Simulation summary

With transition-state theory on RPBE with r2SCAN+rVV10's prefactor, we obtain for a single Cu adatom on two layers of pseudomorphic Al on Ru(0001) (remark: not checked against measurements; the adatom is metastable, as it's lower once it enters or rearranges the surface; the added element's arrangement is assumed; only a scale, as the barrier is under 3 kT) a jump rate per path along the easiest diffusion direction at 25 °C of 1.1e+12 s⁻¹, a jump rate per path along the easiest diffusion direction at 100 °C of 1.4e+12 s⁻¹, a jump rate per path along the easiest diffusion direction at 250 °C of 1.6e+12 s⁻¹ and a jump rate per path along the easiest diffusion direction at 400 °C of 1.8e+12 s⁻¹.